Computed values

Compound; Space group; Case; Method; Remark; Result
hydroxylated monoclinic ZrO₂(-111) surface (4.5 bridging OH/nm²); -; "surface O atom (bonded to H and Zr, and to Al of the adsorbate; 0.4 Å above the adsorbate-free surface's top heavy atom) beside intact adsorbed AlMe2(OiPr), areal coverage of 0.75 per square nanometer"; r2SCAN on r2SCAN+rVV10 geometries; a bond of the surface opens; "Bader charge of O (ground state) -1.40 e; Bader charge of O (with the core hole, counting its charge) -0.91 e"
aminated m-HfO₂(001) surface with bridging NH₂ and bridging OH coverages of 3.8 and 3.8 nm⁻², respectively; -; O atom (bonded to Ru, and to Hf of the surface) of intact adsorbed RuO4, areal coverage of 0.95 per square nanometer; r2SCAN on r2SCAN+rVV10 geometries; "the surface is metastable, as it has a lower form; less sure, as electrons probably drifted into a level that the hole pulls down"; "Bader charge of O (with the core hole, counting its charge) -0.54 e; adsorbate's gain of Bader electrons with the core hole (which overstates the charge transfer) 0.59"
α-cristobalite SiO2(101) with 4.9 single silanols per nm²; -; "surface O atom (bonded to H and Si, and to In of the adsorbate; donating an H bond to O; 0.1 Å below the adsorbate-free surface's top heavy atom) beside the adsorbed product of the step O-InCl2* + Sb(SiMe3)3 → O-InCl(Sb(SiMe3)2)* + SiMe3Cl (earlier: InCl3 monomer binds at O-H and loses Cl as HCl), coverage 0.61 per nm²"; r2SCAN on r2SCAN+rVV10 geometries; the product may have lower forms; Bader charge of O (ground state) -1.47 e
hydroxylated alpha-phase Al₂O₃ (0001) with 15.3 × 10¹⁴ bridging OH groups per cm²; -; "surface O atom (bonded to 2 Al, and to Al of the adsorbate; accepting an H bond from O; level with the adsorbate-free surface's top heavy atom) beside the adsorbed product of the step O-AlEt2* + O3 → O-AlEt(CH2CH2-OOOH)* (earlier: AlEt3 monomer binds at O-H and loses Et as C2H6), areal coverage of 0.73 per square nanometer"; r2SCAN on r2SCAN+rVV10 geometries; the product may have lower forms; "Bader charge of O (ground state) -1.64 e; Bader charge of O (with the core hole, counting its charge) -0.93 e"
rhombohedral perovskite LaAlO₃; -; V_Al–Si_Al center, charge -2, atom: O with 1 Al at 1.81 Å and 4 La at 2.40 to 2.71 Å, 2.0 Å from the defect; r2SCAN; -; "Bader charge of O (ground state) -1.45 e; change in the Bader charge of O (from the perfect crystal) 0.10 e"
bare hexagonal La2O3(0001); -; "surface O atom (bonded to 3 La, and to Si of the adsorbate; 0.6 Å above the adsorbate-free surface's top heavy atom) beside reacted SiCl4 (split into Cl3Si (on La and O) and Cl (on La)), coverage 0.83 per nm²"; r2SCAN on r2SCAN+rVV10 geometries; "other products may be lower; a little less sure, as it converged slowly"; Bader charge of O (with the core hole, counting its charge) -0.91 e
hydroxylated wurtzite ZnO(0001) (5.6 bridging OH/nm²); -; "O atom (bonded to C, and to Zn of the surface; accepting an H bond from O) of intact adsorbed CO, areal coverage of 0.92 per square nanometer"; r2SCAN on r2SCAN+rVV10 geometries; "the slab has an unscreened polarization field; a bond of the surface opens"; "Bader charge of O (ground state) -1.26 e; Bader charge of O (with the core hole, counting its charge) -0.75 e; adsorbate's gain of Bader electrons with the core hole (which overstates the charge transfer) 0.52"
Ir(111) with one fcc-bound O atom per four top-layer Ir atoms (2×2 periodicity); -; O atom (bonded to Mo, and to Ir of the surface) of intact adsorbed MoOCl4, areal coverage of 0.98 per square nanometer; r2SCAN on r2SCAN+rVV10 geometries; at best metastable, as a reacted form is lower; "Bader charge of O (ground state) -0.81 e; Bader charge of O (with the core hole, counting its charge) -0.61 e; adsorbate's gain of Bader electrons with the core hole (which overstates the charge transfer) 0.86"
hydroxylated anatase TiO₂(001) at a terminal OH coverage of 4.7 nm⁻²; -; "surface O atom (bonded to O and 2 Ti; 1.3 Å below the adsorbate-free surface's top heavy atom) beside reacted F2 (split into 2 × F (on Ti)), areal coverage of 0.78 per square nanometer"; r2SCAN on r2SCAN+rVV10 geometries; "the real surface's full reconstruction is left out; other products may be lower; less sure, as electrons probably drifted into a level that the hole pulls down"; Bader charge of O (with the core hole, counting its charge) -0.41 e
additional O atom in a-Ni₅₀Ta₅₀; -; in one cell, at the highest saddle of the easiest endless path, with nearby atoms Ni 1.88, Ta 2.05, Ta 2.07, Ta 2.15, Ta 2.59 Å away; r2SCAN; a learned potential made the glass; "Bader charge of O -1.25 e; rough partial volume of O 7.2 Å³; largest displacement of a host atom (one of Ni) 0.63 Å"
hydroxyl-covered β-Ga₂O₃(010) slab with 5.8 terminal and 5.8 bridging OH per nm² of surface; -; "surface O atom (bonded to H and Ga, and to Zr of the adsorbate; 0.2 Å below the adsorbate-free surface's top heavy atom; one of 2 alike) beside the adsorbed product of the step O-H* + ZrCl4 → O-ZrCl3* + HCl, areal coverage of 0.73 per square nanometer"; r2SCAN on r2SCAN+rVV10 geometries; the product may have lower forms; "Bader charge of O (ground state) -1.27 e; Bader charge of O (with the core hole, counting its charge) -0.86 e"
m-HfO₂(010) clad between Pt(111) electrode layers; -; "added O atom (bonded to 1 Pt at 2.00 Å and 2 Hf at 2.06 to 2.07 Å; 1.9 Å into the monoclinic HfO2(010) from the electrode's outer plane) at interstitial O (1.9 Å into the monoclinic HfO2(010) from the electrode's outer plane) in a stack"; r2SCAN; one small model of the interface; "Bader charge of O (ground state) -1.17 e; gain of electrons on the atom with a core hole (in the bands within about 1 eV of the Fermi level) -0.03"
bixbyite In2O3; Ia-3; Al on In's site next to Hf on In's site, charge +1, on the In site with 6 O at 2.18 Å and the In site with 6 O at 2.13 to 2.23 Å; r2SCAN; -; "Bader charge of O (one atom 3.8 Å from the defect's centre, the higher in value of 2 sorts there) -1.32 e; Bader charge of In (one atom 3.9 Å from the defect's centre) 1.94 e; Bader charge of In (one atom 4.5 Å from the defect's centre) 1.92 e; Bader charge of In (one atom 4.6 Å from the defect's centre) 1.92 e; Bader charge of In (one atom 5.3 Å from the defect's centre) 1.94 e"
HfZrO₄; Pc, No. 7; V_O–Ta_Hf center, polar orthorhombic phase, Hf and Zr in alternate (001) planes, charge -1, on the O site with 2 Hf at 2.12 to 2.24 Å and 2 Zr at 2.15 to 2.26 Å, atom: O with 1 Ta at 1.96 Å and 2 Zr at 2.08 to 2.14 Å, 2.0 Å from the defect; r2SCAN; the vacancy's electrons may be shared out unevenly; "Bader charge of O (ground state) -1.30 e; change in the Bader charge of O (from the perfect crystal) 0.02 e"
rutile GeO₂; P4₂/mnm, No. 136; Ir_Ge, charge -1, atom: O with 2 Ge at 1.84 to 1.85 Å and 1 Ir at 2.01 Å, 2.0 Å from the defect; r2SCAN; -; "Bader charge of O (ground state) -1.21 e; change in the Bader charge of O (from the perfect crystal) 0.08 e"
clean InP(110) slab; -; O atom (bonded to H and C, and to In of the surface) of intact adsorbed iPrOH, areal coverage of 0.68 per square nanometer; r2SCAN on r2SCAN+rVV10 geometries; -; "Bader charge of O (ground state) -1.21 e; Bader charge of O (with the core hole, counting its charge) -0.77 e; adsorbate's gain of Bader electrons with the core hole (which overstates the charge transfer) 0.24"